Simulation summary

Calculations on Ti₂Co₃Si (P6₃/mmc) with r2SCAN meta-GGA yield an unscreened plasma energy of the conduction electrons of 3.18 eV, a minimum Drude plasma frequency over polarization directions of 2.77 eV, a lowest plasmon energy of 20.98 eV, a solar absorptivity of the opaque material of 38 %, a daylight transmittance of a 10 nm film of 16 % and a width of the hyperbolic frequency range of 0.00 eV.